Computed values

- WSi₂ (I4/mmm, no. 139), Re dopant on a W site: PBEsol on r2SCAN geometries (remark: not checked against measurements; may not be converged with the cell's size) defect formation energy of dissolved Re, chemical potentials fixed by bulk Re and bulk W 0.11 eV
- diffusion of B along the (101̄2)[12̄10] symmetric tilt GB in hcp Ru: RPBE (remark: the same calculation in r2SCAN missed its lab check) migration activation energy E_m of the B interstitial along [12̄10] 0.81 eV, migration activation energy E_m of the B interstitial along [101̄1̄] 2.34 eV
- θ-Al2O3 (C2/m), Mg on Al's site next to Si on Al's site, charge 0, C1 symmetry, local vibrational mode: the only one, mainly a stretch of O-Si: r2SCAN (remark: its lab check passed, but had no case like this; may lie within the host's longitudinal optical band) vibrational frequency in the harmonic approximation 999 cm^-1, harmonic frequency with the defect's ²⁸Si replaced by ³⁰Si 987 cm^-1, harmonic vibrational frequency with ¹⁸O substituted for ¹⁶O at an O site 1.61 Å from the defect Si atom 973 cm^-1
- gaseous Zn(dmp)2, name: bis(3-dimethylaminopropyl)zinc: G0W0@ωB97X-D3(BJ)//ωB97X-D3(BJ) (remark: not checked against measurements) negative of the energy of occupied level 14 relative to vacuum, counted from the highest, degenerate levels grouped 14.2 eV, negative of the energy of occupied level 15 relative to vacuum, counted from the highest, degenerate levels grouped 14.4 eV, negative of the energy of occupied level 16 relative to vacuum, counted from the highest, degenerate levels grouped 14.4 eV, negative of the energy of occupied level 17 relative to vacuum, counted from the highest, degenerate levels grouped 14.8 eV, negative of the energy of occupied level 18 relative to vacuum, counted from the highest, degenerate levels grouped 14.8 eV, negative of the energy of occupied level 19 relative to vacuum, counted from the highest, degenerate levels grouped 15.6 eV
- hydroxylated monoclinic HfO2(-111), with 2.3 terminal OH and 2.3 bridging OH per nm², C atom (in C2H6GaO; bonded to 2 H, C and Ga) of the adsorbed product of the step O-GaEt2* + H2O → O-GaEt(OH)* + C2H6 (earlier: GaEt3 binds at O-H and loses Et as C2H6), coverage 0.76 per nm²: HSE06 ΔSCF on r2SCAN+rVV10 geometries (remark: its lab check passed, but had no case like this; the product may have lower forms) C 1s BE (vs. E_vac of the adsorbate-free surface, one-point calibration to experiment) 289.65 eV
- clean Rh(111), band of the up-and-down vibration of H bonded to three Rh (4 modes per cell) at the reacting site after the step SiH3* → SiH2* + H* (earlier: SiH4 dissociates at its bond to H), 1.0 nm² cell: r2SCAN+rVV10 (remark: such values missed their lab check in r2SCAN+rVV10; two H had left the Si atom beforehand, which the equation doesn't show; the product may have lower forms) harmonic vibrational frequency of the band's lowest mode 1135 cm^-1, maximum harmonic wavenumber among the band's modes 1179 cm^-1
- amorphous In-Ga-Zn oxide (In:Ga:Zn = 2:3:1), metal with a share of the trapped electrons at interstitial H (charge -1; with two electrons trapped on metals): HSE06 ΔSCF on r2SCAN geometries (remark: not checked against measurements; a learned potential made the glass; without the cell's charged background, about 0.2 eV higher per unit of positive charge; some sites may ionize in a larger cell; some sites aren't minima in HSE06; some sites include a lasting rearrangement of the glass; most sites are probably less stable than at charge +1) average In 3d binding energy shift for 33 sites occupied by In, with respect to the In average in the defect-free film -0.57 eV, In 3d binding energy minus its mean value in the defect-free film (minimum over 33 In sites) -1.60 eV, In 3d core-level binding energy shift relative to the In average in the defect-free film (maximum over 33 sites where the atom is In) -0.04 eV, In 3d BE shift vs. the defect-free film's In mean (average of the 7 sites with 3 O as bonded neighbors) -0.44 eV, In 3d BE shift vs. the defect-free film's In mean (average of the 22 sites with 4 O as bonded neighbors) -0.61 eV, In 3d BE shift vs. the defect-free film's In mean (average of the 4 sites with 5 O as bonded neighbors) -0.55 eV
- interstitial O near the interface of amorphous SiO2 on amorphous InGaZnO4, 5.7 Å into the amorphous InGaZnO4 from interface 1, bonded to 1 In + 1 O + 1 Zn at charge +2, bonded to 2 Ga + 1 In + 1 Zn at charge -2: r2SCAN (remark: one site in one model; a metastable level in HSE06; the glass itself may hold the carrier; not converged with the cell's size; an unsure charge correction; its depth differs with its charge; the same calculation in HSE06 missed its lab check) thermodynamic transition level ε(+2/+1) relative to the valence band maximum of amorphous InGaZnO₄ 0.42 eV
- α-cristobalite SiO2(101) with 4.9 single silanols per nm², reaction O-Pd(acac)* + HCOOH → O-Pd(O2CH)* + Hacac (co-reactant's ligand exchange; following O-H* + Pd(acac)2 → O-Pd(acac)* + Hacac; the grafted Pd is bonded to one O and one OH of the surface), 1.63 nm² cell: transition-state theory on RPBE//r2SCAN+rVV10 (remark: r2SCAN+rVV10 missed its lab check on barriers) log10 k for the surface reaction of the adsorbed reactant (k in s⁻¹, 300 °C) 2.5, log10 k for the surface reaction of the adsorbed reactant (k in s⁻¹, 400 °C) 4.1
- NbAl3 (I4/mmm), Sb on Nb's site: r2SCAN (remark: not checked against measurements) defect formation energy of dissolved Sb, chemical potentials fixed by bulk Sb and bulk Nb 5.61 eV
- amorphous In-Zn oxide (In:Zn = 1:1), In atom (with a share of the trapped electrons; neighbours O at 2.10, 2.13, 2.15 and 2.26 Å; nearest metal In at 2.67 Å; 4.56 Å from the defect) at interstitial H (charge -1; as a hydroxyl; nearest metals In at 2.6 Å, Zn at 2.6 Å, In at 2.6 Å, In at 2.9 Å and Zn at 2.9 Å): HSE06 on r2SCAN geometries (remark: such values missed their lab check, which had only other elements; a learned potential made the glass; metals trap two of the electrons, and in HSE06 such forms are almost never as stable as charge +1; includes a lasting rearrangement of the glass; the sign means little, as η is near 1) ¹¹⁵In nuclear quadrupole coupling constant (C_Q) 199 MHz, EFG asymmetry parameter η 0.88
- a free-standing (10-10) film of 6 cation layers cut from wurtzite (P63mc) AlN, 3×2 cell, bare, doped with 1 In for Al per 92 Å² cell, dopants in the outermost cation layer: PBEsol on r2SCAN+rVV10 geometries (remark: not checked against measurements) solution energy (taking up wurtzite InN and giving off wurtzite AlN) -0.104 eV per In, doping-induced change in the vacuum level difference (dopant-side surface minus opposite surface) -0.14 eV
- a free-standing (100) film of 2 cation layers cut from antipolar orthorhombic (Pbca) Hf0.5Zr0.5O2, indexed on a 10.0 × 5.2 × 5.1 Å cell, Hf and Zr in alternate planes, bare: PBEsol on r2SCAN+rVV10 geometries (remark: not checked against measurements; it may have no barrier to the lower form; only metastable) surface formation energy (mean of both faces) 1.7 J m⁻², energy with respect to the bulk monoclinic (P21/c) phase 1422.6 meV per cation, vacuum-level difference ΔE_vac between the two sides (absolute value) 0.00 eV
- organosilicate glass (SiCOH) with CH3/Si = 1/3 (Si₃₀C₁₀O₅₅H₃₀ model), reaction Si-O + CH3OH → Si-OCH3 + H-O of one molecule with one Si-O bond, at one 1.6 Å bond picked as typical, with the attacked Si bonded to 4 O, and the leaving O to 2 Si at an angle of 147° to the bond: r2SCAN+rVV10 (remark: this method missed its lab check on reaction energies; the glass is a bond-switching model) free energy change of the reaction at 25 °C with every gaseous species at 1 bar 0.79 eV, free energy change of the reaction at 400 °C with every gaseous species at 1 bar 1.47 eV, free energy change of the reaction at 900 °C with every gaseous species at 1 bar 2.32 eV
- AlTi (P4/mmm, no. 123), L10 structure, in tension along [100], other stresses relaxed: RPBE (remark: the same calculation in r2SCAN missed its lab check; in r2SCAN an instability sets in before the peak) tensile σ_ideal (first true-stress peak) 16.2 GPa
- transfer of one hydrogen atom from SiH₃Cl* to the surface, leaving SiH₂Cl*, on NiSi(111) (Ni/Si-terminated, 8.6 preadsorbed CO/nm²), 1.16 nm² cell: rev-vdW-DF2 (remark: this method missed its lab check on clean surfaces' barriers; the surface itself rearranges) activation barrier relative to the adsorbed reactant 1.01 eV, TS energy vs. gas-phase reactant 0.61 eV
- cubic TiSrO₃, Y dopant on a Ti site: DD-RSH-CAM off-centre displacement of the Y atom at charge +1 0.10 Å
- low-density amorphous structure of InGaZnO₄ at 4.75 grams per cubic centimetre, Ga atom (bonded to 4 O; 3.61 Å from the defect) at an O vacancy holding two H (charge 0; as two H on metals; the missing O was bonded to 2 In, 1 Ga and 1 Zn; nearest metals In at 2.0 Å, Ga at 2.3 Å, Zn at 2.6 Å, In at 2.6 Å and Zn at 3.5 Å): r2SCAN (remark: such values missed their lab check; a learned potential made the glass; includes a lasting rearrangement of the glass) ⁷¹Ga NMR quadrupolar coupling parameter C_Q 23.1 MHz, EFG asymmetry parameter η 0.47
- 4H-SiC, Os dopant on a Si site, 4H polytype, charge +2, spin 1, on the quasi-cubic site of Si, about C3v symmetry, nucleus: C with 4 Si at 1.87 to 1.90 Å, 3.64 Å from the atom with the most spin, mean of 6 alike: HSE06 A(¹³C) principal value (smallest in magnitude) 0.59 MHz, ¹³C hyperfine principal value A_2 (intermediate in magnitude) 0.73 MHz, ¹³C hyperfine principal value A_zz (largest in magnitude) 2.26 MHz, core contribution to A_iso(¹³C) -0.27 MHz
- polar orthorhombic (Pca21) HfO₂ with N on 1.56% of the anion sites and F on 1.56% of the anion sites, stress-free, Hf32O62NF cell, uniform polarization reversal through the tetragonal structure: PBEsol (remark: the same calculation in r2SCAN+rVV10 missed its lab check; real films switch at far lower fields) E_c (intrinsic, max. path slope, forward) 19.2 MV/cm, intrinsic E_c from the steepest slope of the path (backward) 17.8 MV/cm
- 2H-MoS₂, H at an interstitial site, net spin 1 μB at charge 0 and 0 μB at charge -1: DD-r2SCAN (remark: such values missed their lab check) vertical photoluminescence energy for electron capture at charge 0 0.14 eV, vertical photoionisation energy for electron release from charge state -1 0.34 eV, classical (Franck-Condon) emission energy for radiative hole capture at charge -1 1.03 eV, vertical hole photoionization energy of the defect in charge state 0 1.22 eV
- InAlP₂ (P-4m2) with Ge replacing 6.25% of the P atoms, i.e. 1.4×10²¹ Ge atoms per cm³, ordered alloy, periodic array of neutral dopants, at the undoped r2SCAN lattice, no spin-orbit coupling: r2SCAN (remark: not checked against measurements) mean energy of the minority-spin Ge p level in the valence band (above the valence band edge) -0.560 eV, bottom of the minority-spin Ge p level in the valence band (above the valence band edge) -1.02 eV, top of the minority-spin Ge p level in the valence band (above the valence band edge) -0.20 eV, filling of the minority-spin Ge p level in the valence band 95 %, share on Ge of the minority-spin Ge p level in the valence band 27 %
- molybdite (MoO₃), Se dopant on an O site, on the 4c site with 1 Mo neighbours at a mean 1.67 Å: HSE06 (remark: a less sure level; an unsure finite-size correction; the host's gap is unsure) (6+/4+) transition level above the valence band 1.40 eV, (6+/4+) transition level below the conduction band 2.12 eV
- gas-phase reaction e + SnF₄(NH₃) → NH₃⁺ + SnF₄ + 2e: CCSD(T)//ωB97X-D3(BJ) (remark: not checked against measurements) thermodynamic threshold (T = 0 K) 11.30 eV